thermal ALD of Rh on Rh(211) from Rh(CH2CHCH2)3, then NH3, doses: 10 Pa for 2 s then 100 Pa for 10 s, with 5 s purges
functional: a mean-field microkinetic model on r2SCAN+rVV10//rev-vdW-DF2 (worse than guessing on published processes)
remark: this model missed its lab check; every site acts as a step edge in the model; the precursor already loosens a ligand as it lands; the model has no sink for the precursor's carbon, so any that stays limits growth; the slab's lower magnetic state isn't used; self-limited growth, with solid C favoured
net GPC (Rh, 300 °C): 0.22 atoms/nm²